Crystal & Space group & Theory & Formation energy per atom [eV atom⁻¹] \\
\hline
PdTeSe & P3m1 & SevenNet-l3i5 (machine-learned potential) & -0.3 \\